First-principles data

r2SCAN predicts that SnB3O6 (P2, no. 3) has an E_form of -2.25 eV/atom.